Calculated properties

Compound, Symmetry, Case, Method, Electron affinity [eV]
BiAgCa, No. 186, "(10-10) slab, 12.5 Å thick film", DFT (LDA), 4.37